First-principles data

According to GGA-PBEsol, Co substituting for Fe (site 1 of 5) in Fe11Si in C2/m (1 in 33) has an electronic DOS in a window of about ±0.4 eV centered on the Fermi energy of 0.889 states/eV per atom, a spin polarization P close to the Fermi level of 13.78 %, a total spin moment m_s of the cell of 67.35 μB and a largest local magnetic moment (spin contribution) of 2.389 μB.
At the HSE06 level, substitutional Sn on the W site (Sn_W) (site 2 of 3) in orthorhombic TaW₃N₄ in Pmm2 (substituted fraction x = 1/12) (remark: doubtful: the cell isn't fully relaxed) shows an electronic DOS in a window of about ±0.4 eV centered on the Fermi energy of 0.221 states/eV per atom.
According to rev-vdW-DF2, substitutional Nb on the Ru site (Nb_Ru) (site 1 of 2) in nine-layer rhombohedral barium ruthenate (substituted fraction x = 1/6) has an electronic DOS in a window of about ±0.4 eV centered on the Fermi energy of 0.522 states/eV per atom.
According to LDA, a neutral Br vacancy (V_Br) (site 2 of 3) in monoclinic La₄Br₅Cl in C2/m (supercell of 30 atoms) has an electronic DOS in a window of about ±0.4 eV centered on the Fermi energy of 0.522 states/eV per atom.
According to r²SCAN, substitutional Ni on the Au site (Ni_Au) in trigonal Y₃Au₂Al₃ in P31m (substituted fraction x = 1/6) has an electronic DOS in a window of about ±0.4 eV centered on the Fermi energy of 0.589 states/eV per atom.
At the vdW-DF2 level, cubic ScAuCuGa in F4̄3m shows an electronic DOS in a window of about ±0.4 eV centered on the Fermi energy of 0.444 states/eV per atom.
At the r²SCAN level, tetragonal LaPtIn₃ in I4mm shows an electronic DOS in a window of about ±0.4 eV centered on the Fermi energy of 0.434 states/eV per atom.
According to GGA-PBEsol, substitutional Sc on the Hf site (Sc_Hf) in tetragonal HfMnAu₄ in P4/mmm (substituted fraction x = 1/4) has an electronic DOS in a window of about ±0.4 eV centered on the Fermi energy of 0.387 states/eV per atom, a spin polarization P close to the Fermi level of 17.23 %, a total spin moment m_s of the cell of 15.61 μB and a largest local magnetic moment (spin contribution) of 3.965 μB.
At the r²SCAN level, substitutional Zr on the Nb site (Zr_Nb) in tetragonal Hf₂NbSb in P4/mmm (substituted fraction x = 1/8) shows an electronic DOS in a window of about ±0.4 eV centered on the Fermi energy of 0.649 states/eV per atom.
According to HSE06, CsCl-type ruthenium aluminide (remark: doubtful) has an electronic DOS in a window of about ±0.4 eV centered on the Fermi energy of 0.611 states/eV per atom.
According to GGA-PBEsol, a neutral Ag-on-Sb antisite (site 1 of 2) in AgSbTe2 in P-3m1 (36-atom cell) has an electronic DOS in a window of about ±0.4 eV centered on the Fermi energy of 0.454 states/eV per atom.
According to SG4, monoclinic Pd₃Pt₃Ge₈ in P2/m has an electronic DOS in a window of about ±0.4 eV centered on the Fermi energy of 0.341 states/eV per atom.